First-principles data

Task: estimate the r²SCAN+rVV10 result for Mo(CO)6 adsorbed on a full inhibitor layer of (dimethylamino)dimethyl(octyl)silane (bound by SiMe2(nOct)(NMe2) + H* → SiC10H23* + C2H7N; 2.7 per nm²), less one molecule per cell, on a-Al2O3 (7.2 OH/nm²) (slab cell with a surface area of 1.11 nm²) (remark: one patch of a glass that a learned potential made; the slab has a lower form).
Answer: shortest O–H distance between the molecule and an inhibitor (O in the molecule, H in the inhibitor) 2.51 Å, height of the precursor's Mo relative to the undisturbed layer's topmost non-H atom 1.1 Å and Q_Bader(adsorbate) -0.03 e

Task: estimate the r²SCAN+rVV10 result for Hf(NO3)4 adsorbed on a full inhibitor layer of acetic acid (bound by AcOH → C2H3O2* + ½ H2; 7.4 per nm²), less one molecule per cell, on bare W(110) (1.48 nm² cell) (remark: the adsorbed precursor is ionized, so this holds only at about one per cell).
Answer: shortest O–H distance between the molecule and an inhibitor (O in the molecule, H in the inhibitor) 2.48 Å, height of the precursor's Hf relative to the undisturbed layer's topmost non-H atom 3.9 Å and Q_Bader(adsorbate) -0.56 e

Task: estimate the r²SCAN+rVV10 result for RuO4 adsorbed on a full inhibitor layer of butyltrihydroxysilane (bound by Si(nBu)(OH)3 + NH2* → SiC4H11O3* + NH3; 3.4 per nm²) on a-Si3N4 surface bearing 4.3 NH2 groups and 4.3 NH groups per nm² (slab cell with a surface area of 1.16 nm²) (remark: one patch of a glass that a learned potential made; the slab has a lower form).
Answer: shortest O–H distance between the molecule and an inhibitor (O in the molecule, H in the inhibitor) 2.02 Å, height of the precursor's Ru relative to the undisturbed layer's topmost non-H atom -0.8 Å and Q_Bader(adsorbate) -0.10 e

Task: estimate the r²SCAN+rVV10 result for tricarbonyl(1,3-cyclohexadiene)ruthenium adsorbed on a full inhibitor layer of trimethoxy(propyl)silane (bound by Si(nPr)(OMe)3 + H* → SiC5H13O2* + CH4O; 2.8 per nm²), less one molecule per cell, on amorphous SiO2 with 4.1 OH per nm² (1.45 nm² cell) (remark: one patch of a glass that a learned potential made; the slab has a lower form).
Answer: shortest O–H distance between the molecule and an inhibitor (O in the molecule, H in the inhibitor) 2.47 Å, height of the precursor's Ru relative to the undisturbed layer's topmost non-H atom 1.4 Å and Q_Bader(adsorbate) -0.01 e

Task: estimate the r²SCAN+rVV10 result for tricarbonyl(2,3-dimethylbutadiene)ruthenium adsorbed on a full inhibitor layer of butanethiol (bound by BuSH → C4H9S* + ½ H2; 5.7 per nm²) on bare Ru(0001) (1.57 nm² cell).
Answer: shortest O–H distance between the molecule and an inhibitor (O in the molecule, H in the inhibitor) 2.55 Å, height of the precursor's Ru relative to the undisturbed layer's topmost non-H atom 3.2 Å and Q_Bader(adsorbate) -0.01 e

Q: What does r²SCAN+rVV10 give for Hf(NO3)4 adsorbed on a full inhibitor layer of aniline (bound by aniline → C6H6N* + ½ H2; 5.4 per nm²), less one molecule per cell, on bare (111) face of copper (slab cell with a surface area of 1.48 nm²)?
A: The shortest O–H distance between the molecule and an inhibitor (O in the molecule, H in the inhibitor) is 2.52 Å, the height of the precursor's Hf relative to the undisturbed layer's topmost non-H atom is 4.0 Å and the Q_Bader(adsorbate) is -0.21 e.

Task: estimate the r²SCAN+rVV10 result for MoO2Br2 adsorbed on a full inhibitor layer of aniline (bound by aniline → C6H6N* + ½ H2; 4.5 per nm²) on bare TiN(100) surface (slab cell with a surface area of 1.78 nm²) (remark: it binds more strongly between the inhibitors; its electronic state is in doubt).
Answer: shortest O–H distance between the molecule and an inhibitor (O in the molecule, H in the inhibitor) 2.46 Å, height of the precursor's Mo relative to the undisturbed layer's topmost non-H atom 3.1 Å and Q_Bader(adsorbate) -0.29 e

Task: estimate the r²SCAN+rVV10 result for Mo(CO)6 adsorbed on a full inhibitor layer of pyridine (bound by pyridine → C5H4N* + ½ H2; 4.6 per nm²) on bare (110) face of molybdenum (slab cell with a surface area of 1.54 nm²).
Answer: shortest O–H distance between the molecule and an inhibitor (O in the molecule, H in the inhibitor) 2.30 Å, height of the precursor's Mo relative to the undisturbed layer's topmost non-H atom 3.1 Å and Q_Bader(adsorbate) -0.11 e